{"formula": "α-cristobalite SiO2(101) with 4.9 single silanols per nm²", "case": "N atom (in C4H12N2Si; bonded to 2 C and Si; N-C 1.45 Å, N-Si 1.69 Å) of the adsorbed product of the step O-SiH(NMe2)2* + H → O-SiH(NMe2)(NMeCH2)* + H2 (earlier: SiH(NMe2)3 binds at O-H and loses NMe2 as HNMe2), coverage 0.61 per nm²", "xc": "HSE06 ΔSCF on r²SCAN+rVV10 geometries", "remark": "not checked against measurements; the product may have lower forms", "core-level N 1s binding-energy shift (relative to N bonded to 2 C and Si in gaseous SiH(NMe2)3) [eV]": 0.36}
{"formula": "β-Si3N4", "sg": "P63/m", "case": "C_N-Al_Si associate, charge 0, on the N site with 3 Si at 1.73 Å, atom: N with 2 Si at 1.66 to 1.68 Å and 1 Al at 1.82 Å, 1.8 Å from the defect", "xc": "HSE06 ΔSCF on r²SCAN geometries", "remark": "such values missed their lab check", "core-level N 1s binding-energy shift (relative to the same site in the perfect crystal) [eV]": -1.00, "core-level N 1s binding-energy shift (relative to the mean over N's sites in the perfect crystal) [eV]": -0.90}
{"formula": "wurtzite AlN", "sg": "P63mc", "case": "Si_Al-B_Al associate, charge +1, atom: N with 1 Si at 1.72 Å and 2 Al at 1.88 to 1.89 Å, 1.7 Å from the defect", "xc": "HSE06 ΔSCF on r²SCAN geometries", "remark": "such values missed their lab check", "core-level N 1s binding-energy shift (relative to the perfect crystal) [eV]": 0.07}
{"formula": "c-boron nitride", "case": "Cu-on-B substitution, charge -2, atom: N with 3 B at 1.48 Å and 1 Cu at 1.83 Å, 1.8 Å from the defect", "xc": "r²SCAN ΔSCF", "remark": "such values missed their lab check", "core-level N 1s binding-energy shift (relative to the perfect crystal) [eV]": -2.77, "initial-state part of the N 1s shift (relative to the perfect crystal) [eV]": -2.87, "final-state (screening) part of the N 1s shift (relative to the perfect crystal) [eV]": 0.10}
{"formula": "monoclinic HfO2", "sg": "P21/c", "case": "N_i-N_i associate, charge 0, atom: N with 1 N at 1.14 Å and 5 Hf at 2.33 to 2.91 Å, part of the defect", "xc": "r²SCAN ΔSCF", "remark": "such values missed their lab check", "core-level N 1s binding-energy shift (relative to N on O's site at charge -1) [eV]": 5.55, "initial-state part of the N 1s shift (relative to N on O's site at charge -1) [eV]": 5.26, "final-state (screening) part of the N 1s shift (relative to N on O's site at charge -1) [eV]": 0.29}
{"formula": "(-111)-oriented monoclinic ZrO2 after surface hydroxylation (4.5 × 10¹⁴ OH/cm² in bridging sites)", "case": "N atom (in C6H18HfN3; bonded to 2 C and Hf, and to Zr of the surface; one of 2 alike) of the adsorbed product of the step O-H* + Hf(NMe2)4 → O-Hf(NMe2)3* + HNMe2, adsorbed at an areal density of 0.75/nm²", "xc": "PBEsol ΔSCF on r²SCAN+rVV10 geometries", "remark": "not checked against measurements; the product may have lower forms", "core-level N 1s binding-energy shift (relative to N bonded to 2 C and Hf in gaseous Hf(NMe2)4) [eV]": -0.30}
{"formula": "wurtzite GaN", "sg": "P63mc", "case": "H_i-Sn_Ga associate, charge 0, atom: N with 3 Ga at 1.96 to 1.97 Å and 1 Sn at 2.11 Å, 2.1 Å from the defect", "xc": "r²SCAN ΔSCF", "remark": "such values missed their lab check", "core-level N 1s binding-energy shift (relative to the perfect crystal) [eV]": 0.20, "initial-state part of the N 1s shift (relative to the perfect crystal) [eV]": 0.33, "final-state (screening) part of the N 1s shift (relative to the perfect crystal) [eV]": -0.13}
{"formula": "(2×2)-O_hcp/Ru(0001) at θ_O = 0.25", "case": "N atom (bonded to 2 C and Si) of intact adsorbed SiMe3(NEt2), adsorbed at an areal density of 0.99/nm²", "xc": "PBEsol ΔSCF on r²SCAN+rVV10 geometries", "remark": "not checked against measurements; the hole is probably overscreened in this small cell", "core-level N 1s binding-energy shift (relative to N bonded to 2 C and Si in gaseous SiMe3(NEt2), after adding the adsorbate-free surface's work function) [eV]": -0.12}
{"formula": "clean wurtzite ZnO(10-10)", "case": "N atom (in C9H24HfN3; bonded to 2 C and Hf, and to Zn of the surface; one of 2 alike) of the adsorbed product of the step Hf(NEtMe)4 → Hf(NEtMe)3* + NEtMe*, adsorbed at an areal density of 0.75/nm²", "xc": "r²SCAN ΔSCF on r²SCAN+rVV10 geometries", "remark": "not checked against measurements; the product may have lower forms", "core-level N 1s binding-energy shift (relative to N bonded to 2 C and Hf in gaseous Hf(NEtMe)4) [eV]": 0.70, "initial-state part of the N 1s shift (relative to N bonded to 2 C and Hf in gaseous Hf(NEtMe)4) [eV]": 1.78, "final-state (screening) part of the N 1s shift (relative to N bonded to 2 C and Hf in gaseous Hf(NEtMe)4) [eV]": -1.08}
{"formula": "4H-SiC", "sg": "P63mc", "case": "Cl on C's site next to N on C's site, 4H polytype, charge +2, on the C site with 4 Si at 1.88 to 1.90 Å, atom: N with 3 Si at 1.75 to 1.78 Å, part of the defect", "xc": "r²SCAN ΔSCF", "remark": "such values missed their lab check", "core-level N 1s binding-energy shift (relative to N on C's site at charge +1) [eV]": -1.43, "initial-state part of the N 1s shift (relative to N on C's site at charge +1) [eV]": -1.42, "final-state (screening) part of the N 1s shift (relative to N on C's site at charge +1) [eV]": -0.01}
{"formula": "Ir(111), with a quarter layer of O in fcc hollows (2×2)", "case": "N atom (in C6H19N3Si; bonded to H, 2 C and Si) of reacted SiH(NMe2)3 (rearranged), coverage 0.98 per nm²", "xc": "RPBE ΔSCF on r²SCAN+rVV10 geometries", "remark": "not checked against measurements; other products may be lower; the hole is probably overscreened in this small cell", "core-level N 1s binding-energy shift (relative to N bonded to 2 C and Si in gaseous SiH(NMe2)3, after adding the adsorbate-free surface's work function) [eV]": 2.61}
{"formula": "bare Mo(110)", "case": "N atom (in C2H6N; bonded to 2 C, and to 2 Mo of the surface) of the adsorbed product of the step SiMe3(NMe2) → SiMe3* + NMe2*, coverage 0.89 per nm²", "xc": "PBEsol ΔSCF on r²SCAN+rVV10 geometries", "remark": "not checked against measurements; the product may have lower forms", "core-level N 1s binding-energy shift (relative to N bonded to 2 C and Si in gaseous SiMe3(NMe2), after adding the adsorbate-free surface's work function) [eV]": -0.51}